{"compound": "rhombohedral Ga₄AlP₂As₃", "space_group": "R3m, no. 160", "method": "LDA", "lowest zone-centre optic mode frequency (negative when imaginary) [cm⁻¹]": 49.54}
{"compound": "trigonal CdHgSeTe", "space_group": "P3m1, no. 156", "method": "SevenNet-0 (machine-learned potential)", "lowest zone-centre optic mode frequency (negative when imaginary) [cm⁻¹]": 23.96}